Computed values

[r2SCANh] zinc metagermanate (No. 38): calculated Eg^dir = 2.993 eV